Simulation summary

HSE06 predicts that ordered Al0.75Ga0.25O (space group C2) has an alloy formation enthalpy from the Immm parent compounds GaO and AlO of -28.25 meV per atom.